Simulation summary

formula; system; theory; remark; ¹⁷O C_Q [MHz]; quadrupolar asymmetry
InGaZnO4 (amorphous, low density, 4.75 g/cm³); O atom (bonded to 2 In and 1 Ga at 1.90 to 2.20 Å), defect-free, quenched sample 8; r2SCAN meta-GGA; "such values missed their lab check; a learned potential made the glass"; 5.26; 0.66